Simulation summary

ωB97X-D3(BJ) gives an intermediate of the gas-phase ligand exchange Ru(acac)2(CO)2 + AlH3 → RuH(acac)(CO)2 + AlH2(acac) (singlet, with both the old and the new bonds; acac: acetylacetonate) an Al-O bond distance (bond that forms during the reaction) of 1.80 angstrom and an aluminum-oxygen bond order from Mayer analysis for the bond that the reaction forms of 0.79.